Simulation summary

At the ωB97M-V//ωB97X-D3(BJ) level, the gas-phase dissociative ionization e⁻ + AsCl2(NHMe) → AsCl2 + NHMe⁺ (rearranged) + 2 e⁻ (remark: not checked against measurements) shows a reaction threshold energy from thermochemistry at 0 K of 8.71 eV.
At the detailed balance with unit sticking on RPBE//rev-vdW-DF2 level, SiO on the (321) surface of molybdenum (remark: the same calculation in rev-vdW-DF2 missed its lab check on binding energies) shows a log10 of the desorption rate constant in s⁻¹ at 200 °C of -24.0, a log10 of the desorption rate constant in s⁻¹ at 300 °C of -17.0 and a log10 of the desorption rate constant in s⁻¹ at 400 °C of -12.0.
According to transition-state theory on HSE06-D3(BJ)//r²SCAN+rVV10, the reaction N-H* + Ru(EtCp)2 → N-Ru(EtCp)* + EtCpH (Ru(EtCp)2 = bis(ethylcyclopentadienyl)ruthenium) on amorphous Si2N2O (1.7 NH2/nm², 3.4 OH/nm², 3.4 NH/nm²) (1.18 nm² supercell, gas pressure 10 Pa) (remark: r2SCAN+rVV10 missed its lab check on sticking probabilities; an upper limit; its edge-sharing tetrahedra may be unusually reactive; one patch of a glass that a learned potential made; the slab has a lower form; with estimated vibrations) has a log10 of the net rate per site in s⁻¹ at 150 °C, for this reaction in the absence of competing ones of -19.8, a log10 of the net rate per site in s⁻¹ at 250 °C, for this reaction in the absence of competing ones of -15.2, a log10 of the net rate per site in s⁻¹ at 350 °C, for this reaction in the absence of competing ones of -12.5 and a log10 of the net rate per site in s⁻¹ at 450 °C, for this reaction in the absence of competing ones of -10.9.
According to r²SCAN+rVV10, the etch step ClF3(g) → ClF2 (near the surface, with no covalent bond to it) + F (on 1 S), where the ClF2 is held as an anion (ClF3 breaking its Cl-F bond) on monolayer WS2 (computational cell spanning 1.39 nm² in the surface plane) has a fluorine–chlorine separation in the transition state for the bond that breaks of 2.06 angstrom.
At the r²SCAN+rVV10 level, wurtzite Al0.75Sc0.25N doped with 16.7% Ga on the cation sites (unstressed, disorder represented by a single Al28Sc12Ga8N48 quasirandom cell) shows a mass density of 3.833 g/cm3, an effective polar phonon frequency perpendicular to the c axis of 607 cm-1 and an effective polar phonon frequency parallel to c of 512 cm-1.
At the scalar-relativistic r²SCAN level, a neutral Ti atom interacting with a neutral Se atom in vacuum (lowest-energy spin-unrestricted solution found) shows a ⟨S²⟩ value at R = 1.2 Å of 6.01, a ⟨S²⟩ value at R = 1.3 Å of 6.01, a ⟨S²⟩ value at R = 1.4 Å of 2.01, a ⟨S²⟩ value at R = 1.5 Å of 2.01, a ⟨S²⟩ value at R = 1.6 Å of 2.01 and a ⟨S²⟩ value at R = 1.8 Å of 2.02.
At the transition-state theory on rev-vdW-DF2//r²SCAN+rVV10 level, tricarbonyl(2,3-dimethylbutadiene)ruthenium adsorbed on a full inhibitor layer of butanethiol (bound by BuSH → C4H9S* + ½ H2; 5.6 per nm²) on clean TiN(100) (1.78 nm² supercell, gas pressure 10 Pa) (remark: not checked against measurements; its electronic state is in doubt; the reference layer relaxed to a lower form; with estimated vibrations) shows a log10 of the fractional coverage of physisorbed or chemisorbed intact molecules in equilibrium with the gas at 250 °C, not counting reactions of -11.6.
According to DFT-HSE06, oxygen-vacancy–nitrogen complex near the interface of an amorphous Al2O3 film on amorphous InGaZnO4 (at a depth of 1.2 Å in amorphous Al2O3 from interface 1) (remark: one site in one model; this method missed its lab check) has an isotropic 14N hyperfine parameter at the most spin-polarized atom in charge state +4 of 31.8 MHz.
According to ωB97M-V/SMD//B3LYP-D4, the second intermediate in the aqueous cleavage of the B-N bond of B(OH)2-NHB(NH2)2 (a cluster model of boron nitride) by OH⁻ (3 further explicit waters, etchant at 1 mol/L, associative path; at this point: adduct) has a Wiberg bond index of the B–N bond to the leaving group of 0.51, an intrinsic atomic orbital partial charge on the central boron atom of 0.87 e and a net atomic charge of the leaving N from IAO population analysis of -0.75 e.
At the CCSD(T)//ωB97X-D3(BJ) level, cleavage of the TiF–NH2 bond in gas-phase TiF(NH2) (remark: not checked against measurements) shows a bond strength (BDE, 0 K) of 4.19 eV.
According to transition-state theory on r²SCAN+rVV10, the reaction O-H* + MoCp2H2 → O-MoH2(C5H5)* + CpH (MoCp2H2 = bis(cyclopentadienyl)dihydridomolybdenum) at a full inhibitor layer of acetic acid (bound by AcOH + OH* → C2H3O2* + H2O; 5.4 per nm²) on amorphous Al2O3 surface with an OH density of 7.2 nm⁻² (1.11 nm² supercell, gas pressure 10 Pa) (remark: not checked against measurements; one patch of a glass that a learned potential made; the reference layer relaxed to a lower form; the slab has a lower form; with estimated vibrations) has a log10 of the net rate per site in s⁻¹ at 150 °C, for this reaction in the absence of competing ones of -42.9, a log10 of the net rate per site in s⁻¹ at 250 °C, for this reaction in the absence of competing ones of -34.8 and a log10 of the net rate per site in s⁻¹ at 350 °C, for this reaction in the absence of competing ones of -29.4.
According to RPBE//r²SCAN+rVV10, the removal of one surface atom as GaF3(g) on surface-fluorinated beta-Ga2O3(010) with a rearranged structure and terminal and bridging F, after adsorption of 0.7 × 10¹⁴ HF molecules/cm² (simulation cell with a 1.37 nm² cross-section parallel to the surface) (remark: not checked against measurements; a rebuilt layer, which a real surface needn't reach; an upper bound) has a ΔE_rem (minimum over sites found, any ligands supplied by the surface) of 2.08 eV.
According to DFT-r2SCAN, an O atom (bonded to 1 In, 1 Ga and 1 Zn; 3.07 Å from the defect) at an O vacancy (charge 0; the missing O was bonded to 1 Ga and 3 Zn; nearest metals Ga at 1.5 Å, Zn at 1.5 Å, Zn at 2.6 Å, Zn at 2.7 Å and Ga at 3.6 Å) in InGaZnO4 in the amorphous state (remark: not checked against measurements; a learned potential made the glass; with the core hole its sign may differ) has an O 1s binding energy shift without final-state effects, relative to the O average in the defect-free film of -0.23 eV and an initial-state contribution to the O 1s binding energy shift, referenced to the same atom with no defect present of 0.26 eV.
At the r²SCAN with semicore states level, an O atom (bonded to 1 In, 1 Ga and 1 Zn at 1.81 to 2.22 Å) in amorphous indium gallium zinc oxide with an atomic ratio of In:Ga:Zn = 3:1:2 (undefected host, quenched structure no. 5) (remark: such values missed their lab check; a learned potential made the glass; the sign means little, as η is near 1) shows a C_Q (e²qQ/h) of ¹⁷O of -3.52 MHz.
According to r²SCAN-D4//ωB97X-D3(BJ), gaseous GeOI2 (name: diiodooxogermanium) (remark: not checked against measurements) has an adiabatic ionisation energy of 9.41 eV and an EA_adiab of 2.81 eV.
According to DFT-HSE06, V_O + F near the interface of a-Al2O3 on bixbyite In2O3(001) (at a depth of 0.1 Å in amorphous Al2O3 from interface 1) (remark: one site in one model; a nearby site is lower; a lower state of another sort isn't counted; a lower structure may be missing; not checked against measurements) has an energy needed to detach the bound F as a free atom when E_F lies at the bixbyite In2O3 valence band maximum (VBM) of 2.67 eV, a binding energy with respect to free atomic fluorine for a mid-gap Fermi level in bixbyite-type In2O3 (positive means favourable) of 3.97 eV and a binding energy relative to an isolated F atom with the Fermi level at the conduction band minimum of bixbyite In2O3 (positive = bound) of 5.27 eV.